DFT results

Ga4Au2Mg3 (I4/mmm) was studied in DFT (PBE), where its magnetic moment per atom equals 0.0 μB/atom.
Within DFT (PBE), Ca9Ge (Cmcm) is found to have a magnetic moment per atom of 0.0 μB/atom.
Within r2SCAN meta-GGA, NaCl-type gadolinium monoxide is found to have a magnetic moment per atom of 0.0 μB/atom.
HClO3 (P1) was studied in r²SCAN+D4, where its magnetic moment per atom equals 0.0 μB/atom.
HfCe2B6C3 (P6/mmm) was studied in r2SCAN meta-GGA, where its magnetic moment per atom equals 0.0 μB/atom.
Within DFT (PBE), AgF4 (I4/mmm) is found to have a magnetic moment per atom of 0.1 μB/atom.
Within r²SCAN+rVV10, Be3As2 (I41/acd) is found to have a magnetic moment per atom of 0.0 μB/atom.
CoNiAc2O6 (P21/c) was studied in r²SCAN+U, where its magnetic moment per atom equals 0.5 μB/atom.
Within r2SCAN meta-GGA, RuCaSr2O6 (P21/c) (remark: the magnetic order is undecided) is found to have a magnetic moment per atom of 0.2 μB/atom.
VHf2NaF11 (C2/m) was studied in DFT (PBE), where its magnetic moment per atom equals 0.0 μB/atom.
Within r2SCAN meta-GGA, alpha-Sr2GeN2 is found to have a magnetic moment per atom of 0.0 μB/atom.
Within r²SCAN+D4, ZrTe3 (zirconium tritelluride) (P21/m) is found to have a magnetic moment per atom of 0.0 μB/atom.